First-principles data

With HSE06, we obtain for a nitrogen antisite on the aluminum site (NAl) in aluminum nitride (AlN) (charge +1, spin 1/2, about Cs symmetry, nucleus: N with 1 N at 1.44 Å and 3 Al at 1.98 to 2.11 Å, 1.44 Å from the atom with the most spin) a spin-up minus spin-down p occupation in the atom's PAW sphere of 0.031 electrons.
Calculations on heavily germanium-doped InP (F-43m, 1.2×10²¹ dopant atoms/cm³ on 6.25% of the phosphorus sites) (periodic array of neutral dopants, at the undoped r2SCAN+rVV10 lattice, no spin-orbit coupling) with r2SCAN (remark: not checked against measurements) yield a p/N_A of 1.
With optB88-vdW//rev-vdW-DF2, we obtain for the reaction Ru(CH2CHCHCH2)(PhEt)* → Ru(cyclo[C(CHCH3)CHCHCHCHCH])(CH2CHCHCH2)* + H* on Ru(0001) precovered with 3.8 NH per nm² (1.59 nm² cell, PhEt: ethylbenzene) (remark: the same calculation in rev-vdW-DF2 missed its lab check on clean surfaces' barriers) an activation barrier relative to the adsorbed reactant of 0.17 eV, a transition-state energy referenced to the vapour-phase reactant of -1.86 eV and a change in apparent activation energy relative to the clean surface, both measured from the gas phase of 0.88 eV.
With ωB97M-V//ωB97X-D3(BJ), we obtain for the Cl-loss channel forming HfClBr⁻ in DEA to gaseous HfCl2Br (remark: not checked against measurements) a thermochemical threshold at 0 K of 3.74 eV.
Calculations on the gas-phase reaction AlH2(iPr) → AlH + C3H8 with PBE0-D3(BJ) (remark: not checked against measurements) yield a reaction enthalpy ΔH_r at T = 298 K of 97.7 kJ mol⁻¹ and an entropy of reaction at 298 K and 1 bar of 120 J/(mol K).
Calculations on a vacancy of Ge in rutile GeO2 (P42/mnm) (charge -2, spin 1, about Ci symmetry, nucleus: O with 2 Ge at 1.90 Å, with the most spin, mean of 2 alike) with HSE06 yield a ¹⁷O A-tensor eigenvalue of smallest magnitude of 37.4 MHz, a principal component of A(¹⁷O) with the second-largest magnitude of 39.3 MHz, a ¹⁷O principal hyperfine coupling constant (largest in magnitude) of -161 MHz and a core correction A_1c to the ¹⁷O Fermi-contact hyperfine coupling of 56.4 MHz.
With HSE06, we obtain for interstitial H near the a-Al2O3/a-InGa3Zn2O8 interface (4.0 Å into the amorphous InGa3Zn2O8 from interface 1, bonded to 1 O at charge +1, bonded to 1 Ga + 1 Zn at charge -1) (remark: one site in one model; includes a wider rearrangement of the stack; this method missed its lab check) a spacing of the (q/q−1) and (q+1/q) charge transition levels, U_eff = ε(q/q−1) − ε(q+1/q), at q = 0 of -5.39 eV.
Calculations on an O atom (bonded to 1 In and 2 Ga; 3.89 Å from the defect) at an O vacancy holding one H (charge +1; as H on metal; the missing O was bonded to 3 In and 1 Zn; nearest metals In at 1.8 Å, In at 2.5 Å, In at 2.8 Å, In at 2.9 Å and Zn at 3.0 Å) in low-density a-InGaZnO4 model with ρ = 5.53 g·cm⁻³ with r2SCAN (remark: not checked against measurements; a learned potential made the glass; without the cell's charged background, about 0.2 eV higher per unit of positive charge; with the core hole its sign may differ) yield an initial-state O 1s binding energy relative to the average for oxygen in the defect-free film of 0.72 eV and a change in the atom's initial-state O 1s binding energy on introducing the defect of -0.03 eV.